Calculated properties

Calculations on Sn adatom on free-standing monolayer h-BN with dielectric-dependent range-separated hybrid r2SCAN (remark: such values missed their lab check) yield an E(2+/+) - E_VBM of -0.16 eV, a defect level ε(+2/+1) with respect to the vacuum level of -8.01 eV, an E(+/0) - E_VBM of 2.43 eV, a defect level ε(+1/0) with respect to the vacuum level of -5.42 eV, an E(0/-) - E_VBM of 6.10 eV and a defect level ε(0/-1) with respect to the vacuum level of -1.75 eV.